1. Li$_2$HgAl$_2$S$_5$ (#8): r²SCAN volume 21.0 Å³ per atom